DFT results

TaNi6Ga [P4/mmm]; DFT (r2SCAN); magnetic moment per atom 0.00 μ_B/atom